Simulation summary

H3PO4-induced splitting of TaO(OH)2-OTaO(OH)2 (Ta2O5 model cluster) at its Ta–O bond under aqueous conditions (no additional explicit H2O molecules, 1 mol/L etchant, path in which the incoming group first binds to the metal) was studied in PBE0-D3(BJ)/SMD//B3LYP-D4 (remark: this method missed its lab check; includes the metal's uptake of water; the metal may hold too few waters; forms with a further bridge, which can be much lower, were left out), where its Gibbs energy of the product complex relative to the separated reactants (25 °C) equals -29.0 kJ/mol. the H3PO4-facilitated splitting of the Si–N linkage of Si(OH)3-NHSi(NH2)3 (a molecular model of silicon nitride) by water in aqueous media (3 extra explicit H2O, [etchant] = 1 M, associative pathway) was studied in ωB97M-V/C-PCM//B3LYP-D4 (remark: this method missed its lab check; the change with temperature is unreliable; ωB97M-V's Si-N barriers are far below those from measured etch rates), where its log10 of the Eyring rate per bond in s⁻¹ (80 °C, 1 mol/L of etchant) equals 2.7 and its log10 of the Eyring rate per bond in s⁻¹ (160 °C, 1 mol/L of etchant) equals 3.5. Within CCSD(T)//ωB97X-D3(BJ), the gas-phase ion-pair formation e⁻ + La(NHMe)3 → La(NHMe)2⁺ (rearranged) + NHMe⁻ + e⁻ (remark: not checked against measurements) is found to have a thermochemical threshold energy at 0 K of 7.90 eV. The point defect B_N in zinc-blende boron nitride (total spin moment of 0 μB in the +4 charge state and 1 μB in the +3 charge state) was studied in HISS (remark: one charge is never the lowest (negative U); an unsure charge correction), where its mass-weighted displacement ΔQ between the charge states (+4/+3) equals 1.81 amu^½ Å and its largest displacement of an atom between the charge states (+4/+3) equals 0.36 Å. A Zn atom (with a share of the trapped electrons; neighbours O at 1.99, 2.02 and 2.05 Å; nearest metal In at 2.74 Å; 3.77 Å from the defect) at interstitial H (charge -1; as a hydroxyl; nearest metals Zn at 2.4 Å, Zn at 2.5 Å, Zn at 2.7 Å, Zn at 2.8 Å and In at 2.8 Å) in a-In-Zn-O (cation ratio In:Zn = 1:5) was studied in LAK on r²SCAN geometries (remark: such values missed their lab check; a learned potential made the glass; it may ionize in a larger cell; metals trap two of the electrons, and in HSE06 such forms are almost never as stable as charge +1; includes a lasting rearrangement of the glass), where its quadrupole coupling C_Q of ⁶⁷Zn equals 14.1 MHz and its field-gradient asymmetry η equals 0.10. Within r²SCAN+rVV10, the germanium (111) surface, fully hydrogen-terminated with one H per top Ge atom, after adsorbing 4.8 H per nm² (1.25 nm^2 surface supercell) (remark: a rebuilt layer, which a real surface needn't reach; this method missed its lab check on level shifts) is found to have a highest occupied level of the slab's upper half (relative to vacuum) of -4.62 eV and a lowest unoccupied level of the slab's upper half (relative to vacuum) of -3.71 eV. Within RPBE//r²SCAN+rVV10, the reaction C (second layer) + Si (top layer) → C (top layer) + Si (second layer) (direct exchange between the top two layers; the two bonded atoms swap places directly, with no adatom or vacancy to help) on Cl-covered Si(001)-2×1, strained by +1.5% in its plane (2.44 nm² cell) (remark: not checked against measurements) is found to have a reverse barrier (largest rise from a minimum to a saddle) of 1.75 eV. Within r²SCAN with half a core hole, an O atom (neighbours Ga at 1.86 Å (which has 4 O), Ga at 1.88 Å (5 O), Ga at 1.95 Å (5 O)) in amorphous Ga2O3 (a-Ga2O3) (pristine structure from quench run 6, 1 eV line broadening, absolute energy scale set by the measured peak of ZnO) (remark: not checked against measurements; a learned potential made the glass) is found to have a peak cross-section of the O K-edge absorption (1st of 2 peaks) of 1.13 Mb and a peak cross-section of the O K-edge absorption (2nd of 2 peaks) of 0.86 Mb. Within PW6B95-D3(BJ)//ωB97X-D3(BJ), the reactant complex (RC) for the ligand-exchange reaction YCl3 + SiH2Cl2 → YHCl2 + SiHCl3 in the gas phase (singlet spin state) (remark: not checked against measurements) is found to have an enthalpy at 298 K relative to the separated reactants of -64.8 kJ/mol. Within r²SCAN molecular dynamics, one impact of a neutral 25 eV Ar atom on fluorinated monoclinic HfO2(-111), with 18.3 F per nm² (incident at 30° from the normal, on a line that passes 1.72 Å from F 1.0 Å above the top and 1.09 Å from Hf 0.5 Å below the top, slab at 0 K, depths below the host's highest atom, negative above it) (remark: one trajectory, not a mean) is found to have a gain in potential energy (at 227.5 fs) of 10.94 eV. Al on C's site next to Sn on C's site in C (Fd-3m) (charge 0, spin 1/2, about Cs symmetry, nucleus: Al with 9 C at 1.76 to 2.25 Å and 1 Sn at 2.32 Å, part of the defect, 1.76 Å from the atom with the most spin) was studied in r²SCAN on HSE06 geometries, where its quadrupole coupling eQVzz/h of ²⁷Al equals -12.9 MHz and its net spin on the atom (in its Voronoi cell) equals 0.018 electrons. Within ωB97M-V//ωB97X-D3(BJ), the gas-phase insertion Ti(CH3)2Cp2 + SiF2 → Ti(SiF2CH3)(CH3)Cp2 (remark: this method missed its lab check on transition metals' reaction enthalpies) is found to have a reaction enthalpy at 298 K of -213.5 kJ/mol, a Gibbs energy of reaction at 100 °C and 1 bar of -144.8 kJ/mol, a Gibbs energy of reaction at 200 °C and 1 bar of -126.2 kJ/mol, a Gibbs energy of reaction at 300 °C and 1 bar of -107.8 kJ/mol and a Gibbs energy of reaction at 400 °C and 1 bar of -89.5 kJ/mol. Within r2SCAN, a Zn atom (bonded to 4 O; 3.86 Å from the defect) at an O vacancy holding one H (charge -1; as H on metal; the missing O was bonded to 3 In and 1 Zn; nearest metals In at 1.9 Å, Zn at 2.2 Å, In at 2.3 Å, In at 2.5 Å and Ga at 3.2 Å) in amorphous multicomponent oxide with In, Ga and Zn cations in a mole ratio of 4:1:1 (remark: not checked against measurements; a learned potential made the glass; it may ionize in a larger cell; metals trap two of the electrons, and in HSE06 such forms are almost never as stable as charge +1; without the cell's charged background, about 0.2 eV higher per unit of positive charge; with the core hole its sign may differ) is found to have an initial-state Zn 1s binding-energy shift (relative to its element's mean in the defect-free film) of 0.10 eV and an initial-state Zn 1s binding-energy shift (relative to the same atom without the defect) of 0.11 eV. Within DD-PBE0 on HSE06 geometries, the F_O–In_Sn center in cassiterite (tin dioxide) (charge +1, spin 1/2, about Cs symmetry, nucleus: Sn with 5 O at 2.00 to 2.06 Å and 1 F at 2.17 Å, 3.91 Å from the atom with the most spin) (remark: the isotropic part lacks core polarization) is found to have an isotropic ¹¹⁹Sn hyperfine coupling a of 10.8 MHz and an axial ¹¹⁹Sn hyperfine coupling b (A∥ = a + 2b) of -0.33 MHz. a free-standing (001) film of 6 cation layers cut from monoclinic (P21/c) Hf0.5Zr0.5O2 (Hf and Zr in alternate planes, 2×1 cell, bare, doped with 1 La for Hf and 1 interstitial H per 53 Å² cell, dopants in the middle layers) was studied in r²SCAN+rVV10 (remark: not checked against measurements), where its solution energy (taking up hexagonal La2O3 and H2O and giving off monoclinic HfO2) equals 0.299 eV per La. The Li_Al–Vac_N center in wurtzite aluminum nitride (charge +1, atom: Al with 4 N at 1.81 to 2.24 Å and 1 Al at 2.64 Å, 2.6 Å from the defect) was studied in HSE06 ΔSCF on r²SCAN geometries (remark: such values missed their lab check, which had only other elements), where its core-level Al 2p binding-energy shift (relative to the perfect crystal) equals 1.09 eV. Within HSE06 on r²SCAN geometries, an O atom (bonded to 2 In and 1 Zn; to 3 In and 1 Zn without the defect; 2.66 Å from the defect) at an O vacancy (charge +2; the missing O was bonded to 1 In, 1 Ga and 2 Zn; nearest metals Ga at 2.1 Å, Zn at 2.4 Å, In at 2.6 Å, Zn at 2.8 Å and In at 3.1 Å) in amorphous multicomponent oxide with In, Ga and Zn cations in a mole ratio of 2:1:2 (remark: such values missed their lab check; a learned potential made the glass; includes a lasting rearrangement of the glass) is found to have a quadrupole coupling C_Q of ¹⁷O of 4.39 MHz. Within TASK, interstitial O near the a-Al2O3/a-SiO2 interface (distance to interface 1 = 2.0 Å, in a-Al2O3, local coordination 1 Al + 1 O at q = +1, 3 Al at q = -2) (remark: one site in one model; one charge is only metastable; the glass itself may hold the carrier; includes a wider rearrangement of the stack; not converged with the cell's size; the same calculation in HSE06 missed its lab check) is found to have a transition level above valence band of amorphous Al2O3 (+1/0) of -0.19 eV. Within RPBE on r²SCAN geometries, Bi substituting for Ta in amorphous Ta4N5 (site average) (remark: not checked against measurements; a learned potential made the glass) is found to have a substitution energy (against bulk Bi and bulk Ta) of 4.04 eV. the gas-phase ion-pair formation e⁻ + SiMe3(NMe2) → SiMe3⁻ + NMe2⁺ (rearranged) + e⁻ was studied in ωB97M-V//ωB97X-D3(BJ) (remark: not checked against measurements), where its thermochemical threshold energy at 0 K equals 8.97 eV. Within optB88-vdW//rev-vdW-DF2, the decomposition of *RhH(PF3)4 to *RhH(PF3)3 and *PF3 on NH-modified Rh(111) (NH coverage 5.7 nm⁻²) (cell cross-section 1.57 nm^2) (remark: the same calculation in rev-vdW-DF2 missed its lab check on clean surfaces' barriers; it binds differently on the clean surface; the clean surface's value is doubtful) is found to have an energy of the transition state less that on the clean surface, both relative to the gas of 0.32 eV. The Al_Zr–W_Hf center in HZO (HfZrO4) (Pc, #7) (polar orthorhombic phase, Hf and Zr in alternate (001) planes, charge -3, spin 1, about C1 symmetry, nucleus: Zr with 7 O at 2.04 to 2.29 Å, 3.44 Å from the atom with the most spin) was studied in HSE06, where its net spin on the atom (in its Voronoi cell) equals 0.010 electrons, its net s spin on the atom (in its PAW sphere) equals 0.003 electrons and its net d spin on the atom (in its PAW sphere) equals 0.008 electrons. Within DD-r²SCAN, the F_O–Ti_Mg center in periclase (magnesium oxide) (minimum-energy configuration at every charge state) (remark: the pair may not be bound; the supercell may bias an open shell's anisotropy; not checked against measurements) is found to have a lowest principal value of the elastic dipole (positive if it expands the crystal) (charge +2, Fermi level at the valence band top) of 5.5 eV, a middle principal value of the elastic dipole (positive if it expands the crystal) (charge +2, Fermi level at the valence band top) of 7.0 eV and a highest principal value of the elastic dipole (positive if it expands the crystal) (charge +2, Fermi level at the valence band top) of 7.5 eV. Within PBEsol ΔSCF on r²SCAN+rVV10 geometries, an N atom (bonded to 2 C and Mo, and to Al of the surface) of intact adsorbed Mo(NtBu)2(NMe2)2 on amorphous Al2O3 bearing 7.2 OH groups per square nanometer (adsorbed at a surface density of 0.45 × 10¹⁴ per cm²) (remark: its lab check passed, but had no case like this; one small patch, and a learned potential made the glass; the surface is metastable, as it has a lower form; at best metastable, as a reacted form is lower; a bond of the surface opens) is found to have a core-level N 1s binding energy (from the vacuum level of the adsorbate-free surface, calibrated to one measured line) of 404.12 eV. An O atom (bonded to 3 In and 1 Zn; 3.06 Å from the defect) at interstitial H (charge +1; as a hydroxyl; nearest metals In at 2.8 Å, In at 2.9 Å, In at 2.9 Å, In at 3.0 Å and In at 3.0 Å) in amorphous multicomponent oxide with In, Ga and Zn cations in a mole ratio of 10:1:1 was studied in LAK on r²SCAN geometries (remark: such values missed their lab check; a learned potential made the glass; includes a lasting rearrangement of the glass; the sign means little, as η is near 1), where its quadrupole coupling C_Q of ¹⁷O equals -2.63 MHz. Within r2SCAN, an O atom (of a hydroxyl; neighbours Zn at 1.98 Å (which has 4 O), Zn at 2.22 Å (5 O), In at 2.28 Å (6 O); H at 0.990 Å; 0.99 Å from the defect) at interstitial H (charge -1; as a hydroxyl; nearest metals Zn at 2.1 Å, Zn at 2.4 Å, In at 2.7 Å, In at 2.8 Å and In at 2.9 Å) in a-In-Zn-O (cation ratio In:Zn = 2:1) (remark: such values missed their lab check; a learned potential made the glass; it may ionize in a larger cell; metals trap two of the electrons, and in HSE06 such forms are almost never as stable as charge +1) is found to have a quadrupole coupling C_Q of ¹⁷O of -5.04 MHz and a field-gradient asymmetry η of 0.43. Within HSE06 ΔSCF on r²SCAN+rVV10 geometries, a surface Zn atom (bonded to 4 O; 1.3 Å below the adsorbate-free surface's top heavy atom; one of 4 alike) beside reacted GaEt3 (split into C4H10Ga (on O) and C2H5 (on Zn)) on hydroxyl-terminated wurtzite ZnO(0001) with bridging OH at a surface density of 5.6 nm⁻² (adsorbed at a surface density of 0.92 × 10¹⁴ per cm²) (remark: its lab check passed, but had no case like this; the slab has an unscreened polarization field; the slab's own field lowers the top's lines by roughly 0.2 eV against the substrate's; its calibration, in a metal, may not carry over; other products may be lower) is found to have a core-level Zn 2p3/2 binding energy (from the vacuum level of the adsorbate-free surface, calibrated to one measured line) of 1024.54 eV. Within HSE06, polar orthorhombic (Pca21) Hf0.75Zr0.25O2 with Ga on 12.5% of the cation sites and compensating vacancies on 3.12% of the O sites (stress-free, one quasi-random Hf21Zr7Ga4O62 cell) (remark: not checked against measurements; the polar phase is strongly distorted) is found to have a mean optical permittivity of 4.34. Within scalar-relativistic ωB97M-V, an isolated pair of neutral Ta and Pb atoms (lowest electronic state found, head-on collision, by centre-of-mass energy) (remark: not checked against measurements) is found to have a distance of closest approach (at 300 eV) of 1.030 Å, a distance of closest approach (at 1000 eV) of 0.783 Å and a distance of closest approach (at 3000 eV) of 0.590 Å. Dissolved Na in Ta2C (P-3m1) (rich limits set by the pure elements or spontaneous vacancies, ignoring other compounds) was studied in RPBE on r²SCAN geometries (remark: not checked against measurements), where its equilibrium activation energy of diffusion as an interstitial, from its most stable site (Ta-rich) equals 5.70 eV and its equilibrium activation energy of diffusion as an interstitial, from its most stable site (C-rich) equals 6.70 eV. Within PBEsol ΔSCF on r²SCAN+rVV10 geometries, an O atom (in C4H10AlO; bonded to C and Al, and to Ga of the surface) of reacted AlMe2(OiPr) (split into C4H10AlO (on Ga and N) and CH3 (on Ga)) on GaN(10-10) (clean surface) (adsorbed at a surface density of 1.01 × 10¹⁴ per cm²) (remark: its lab check passed, but had no case like this; other products may be lower) is found to have a core-level O 1s binding energy (from the vacuum level of the adsorbate-free surface, calibrated to one measured line) of 537.09 eV. The reaction Hf-O + H2 → Hf-H + H-O of one molecule with one Hf-O bond in non-crystalline HfAl2O5 (one Hf–O bond (2.09 Å, chosen for a low saddle-point energy), Hf under attack 6-fold coordinated by O, leaving O shared by 2 Al and 1 Hf at 99° and 111° to the bond) was studied in PBE0-D3(BJ) on r²SCAN+rVV10 geometries (remark: a learned potential made the glass; the attacked bond doesn't fully break), where its theoretical gap of the cell at Γ (at the transition state) equals 6.25 eV and its theoretical gap of the cell at Γ (in the product) equals 6.65 eV.